First-principles data

4H-SiC (P63mc), Ga on Si's site next to P on Si's site, in its lowest form at each charge / r2SCAN (remark: not checked against measurements) / lowest principal value of the elastic dipole (positive if it expands the crystal) (charge 0) 1.8 eV / middle principal value of the elastic dipole (positive if it expands the crystal) (charge 0) 2.4 eV / highest principal value of the elastic dipole (positive if it expands the crystal) (charge 0) 2.6 eV
theta-Al2O3 (No. 12), nearest-neighbor Hf_Al–Mg_Al pair, lowest formation energy configuration for each q / HSEsol (remark: not checked against measurements) / lowest principal value of the elastic dipole (positive if it expands the crystal) (charge 0) 17.7 eV / middle principal value of the elastic dipole (positive if it expands the crystal) (charge 0) 20.7 eV / highest principal value of the elastic dipole (positive if it expands the crystal) (charge 0) 21.9 eV